Calculated properties

## free-standing (111) slab of polar orthorhombic (Pca21) ZrO2 with 6 cation layers, polar c axis, 1×2 cell, 2 OH⁻ on the P+ face and 2 H⁺ on the P− face, 2 Y_Zr + 1 V_O per 92 Å² cell, Y in the outermost cation layer of the P+ face
r2SCAN on r2SCAN+rVV10 geometries results
remark: not checked against measurements
dissolution energy of bixbyite Y2O3 with displaced host cations forming monoclinic ZrO2: -0.938 eV per Y